Calculated properties

| Formula | Space group | System | Functional | Remark | Result |
|---|---|---|---|---|---|
| CuZnSb2 | P-3m1 | - | r²SCAN | - | enthalpy of formation 0.07 eV/atom |
| hexagonal Ca3 Ge2 Pd1 Sn3 | P-62m | - | r²SCAN | - | DOS at the Fermi level 0.35 per eV per atom |
| orthorhombic Li1 O6 U2 | Pnn2 | - | r2SCAN+U | - | μ_0M_s 0.091 T |
| orthorhombic Al1 Ca1 Ir1 Zn1 | Amm2 | - | r²SCAN | - | minimum Ir–Al interatomic distance 2.47 angstrom; minimum Ir–Zn interatomic distance 2.56 angstrom; minimum Ca–Ir interatomic distance 2.88 angstrom |
| trigonal Ag10 Ga1 In6 | P-31m | - | r²SCAN | - | colour parameter L* 90; CIELAB red-green coordinate a* 0.00; b* 1; metric chroma C*ab 1 |
| tetragonal Hf1 N2 Sr1 | I-42d | - | HSE | - | calculated band gap Eg 3.22 eV |
| tetragonal Cs3 F10 Re2 S1 | I4/mmm | - | r²SCAN | - | Re 5d projected DOS at the Fermi level (states/eV per Re atom) 3.41; S 3p projected DOS at the Fermi level (states/eV per S atom) 0.00; F 2p projected DOS at the Fermi level (states/eV per F atom) 0.29 |
| tetragonal Pt4 Si1 Sn3 Sr2 | P-4m2 | - | r²SCAN | - | enthalpy of formation -0.83 eV/atom |
| rhombohedral Mo9 Rb2 S11 | R-3c | - | r²SCAN | - | λ_dip (reflectance) 460 nm; reflectivity at the dip wavelength 35 % |
| cubic Br3 Cs1 Yb1 | Pm-3m | - | r2SCAN+rVV10 | - | incompressibility 26 GPa |
| Y3Sb5O12 | I-43m | - | r²SCAN | - | number of electrons in occupied 2p states per O atom 5.0; occupied O 2p band center relative to the valence band maximum -2.82 eV |
| α-BaZr(PO4)2 | - | - | r²SCAN | - | calculated volume deformation potential of the minimum direct band gap -1.24 eV; bulk modulus B 52.6 GPa |
| monoclinic F5 In2 Sc1 | C2/c | - | r²SCAN | - | principal EFG component Vzz at the Sc site 2.78 ×10²¹ V/m²; (Vxx − Vyy)/Vzz at the Sc site 0.64; abs(CQ) for Sc 14.8 MHz; maximum scandium nuclear quadrupole resonance (NQR) frequency 3.03 MHz; principal EFG component Vzz at the In site -7.31 ×10²¹ V/m²; (Vxx − Vyy)/Vzz at the In site 0.90 |
| tetragonal Ga4 Y1 Zr2 | I4/mmm | - | r²SCAN | - | maximum ρλ over the transport axes 19.6 ×10⁻¹⁶ Ω m² |
| monoclinic Cl2 F2 U1 | C2/m | - | r2SCAN+rVV10 | - | number of electrons in occupied 2p states per F atom 5.3; occupied F 2p band center relative to the valence band maximum -5.57 eV |
| hexagonal Au3 Mg2 Zr3 | P6_3/mcm | - | r²SCAN | - | DOS at the Fermi level 0.50 per eV per atom |
| monoclinic In1 Ni1 Se3 Zr1 | P2_1/m | - | r²SCAN | - | abs(CQ) for In 37.6 MHz; maximum indium nuclear quadrupole resonance (NQR) frequency 6.13 MHz; principal EFG component Vzz at the Zr site -2.52 ×10²¹ V/m²; (Vxx − Vyy)/Vzz at the Zr site 0.32; abs(CQ) for Zr 10.7 MHz; maximum zirconium nuclear quadrupole resonance (NQR) frequency 3.15 MHz |
| tetragonal neptunium diarsenide | P4/nmm | - | r²SCAN | - | As 4p-band center vs. EF (occupied states) -2.40 eV |
| rhombohedral Cl8 Co2 K1 Sb1 | R-3 | - | r2SCAN+U+rVV10 | - | number of electrons in occupied 3p states per K atom 6.0; occupied K 3p band center relative to the valence band maximum -12.31 eV; number of electrons in occupied 3d states per Co atom 7.2; occupied Co 3d band center relative to the valence band maximum -3.17 eV; number of electrons in occupied 5s states per Sb atom 2.0; occupied Sb 5s band center relative to the valence band maximum -7.24 eV |
| Na2BaPuCl8 | P2/m | - | r2SCAN+U | - | abs(CQ) for Ba 81.1 MHz; maximum barium nuclear quadrupole resonance (NQR) frequency 43.7 MHz |
| tetragonal Cu1 Mn2 N1 Ni1 | P4/mmm | - | r²SCAN | - | colour parameter L* 74; CIELAB red-green coordinate a* -6; b* 0.00; metric chroma C*ab 6 |
| Y2RhIr3P4 | P-4m2 | - | r²SCAN | - | unscreened free-carrier plasma energy ħω_p 3.56 eV; minimum unscreened ħω_p over polarizations 2.92 eV; lowest plasmon energy 20.43 eV; αs (opaque sample) 51 %; daylight transmission at 10 nm thickness 31 %; spectral extent of optical hyperbolicity 0.00 eV |
| orthorhombic potassium difluoroiodate | Pca2_1 | - | r²SCAN | - | density of states effective mass for electrons 2.5 mₑ; effective density of states in the conduction band at 300 K 9.8e+19 cm⁻³; CB1–CB2 separation 0.00 eV; effective hole mass 5.1 mₑ; effective hole mass for density of states calculations 12 mₑ; effective density of states in the valence band at 300 K 1e+21 cm⁻³ |
| tetragonal Na1 O4 Os1 Rb1 | I-4 | - | r2SCAN shifted to the HSE06 gap | - | ordinary refractive index at 589 nm 1.93; refractive index at 589 nm for light polarized along c 1.66 |
| cubic Au1 Li2 Sn1 | F-43m | Mössbauer hyperfine parameters of 119Sn | r²SCAN | - | Sn Mössbauer shift δ (w.r.t. CaSnO3 or SnO2) 1.79 mm/s; quadrupole splitting ΔEQ of Sn 0.00 mm/s |
| orthorhombic C10H10Br2CdN2S2 | Fdd2 | - | r2SCAN + spin-orbit coupling | - | r2SCAN-calculated gap including spin-orbit effects 2.83 eV |
| YMgSc4Se8 | R3m | - | r2SCAN+rVV10 | - | mean atomic volume 25.6 Å³ per atom |
| trigonal Hg1 Pt2 Se3 | P-3m1 | - | r²SCAN | metallic, and in good metals electrons carry most of the heat | ratio of bulk modulus to shear modulus 2.71; longitudinal wave speed cL 2.95 km/s; vt 1.47 km/s; mean sound speed 1.64 km/s; Debye temperature 176 K; lower limit of lattice thermal conductivity 0.42 W/mK |
| rhombohedral Ga1 Pd4 Sc2 Y1 | R-3m | - | r²SCAN | metallic, and in good metals electrons carry most of the heat | ratio of bulk modulus to shear modulus 3.32; longitudinal wave speed cL 4.20 km/s; vt 1.95 km/s; mean sound speed 2.19 km/s; Debye temperature 248 K; lower limit of lattice thermal conductivity 0.65 W/mK |
| rhombohedral Ag2 F6 K1 Y1 | R3 | - | r²SCAN | - | mh (∥ ab) 13 mₑ; c-axis hole effective mass 8.8 mₑ |
| rhombohedral Cu3 Pu2 Rh1 | R-3m | - | r²SCAN | - | number of electrons in occupied 3d states per Cu atom 9.7; Cu 3d-band center vs. EF (occupied states) -3.34 eV |
| Ba8PdBi5 | I-4 | - | r2SCAN+rVV10 | - | mean Bader atomic volume of barium 31.1 Å³; mean Bader atomic volume of palladium 44.5 Å³; mean Bader atomic volume of bismuth 56.4 Å³ |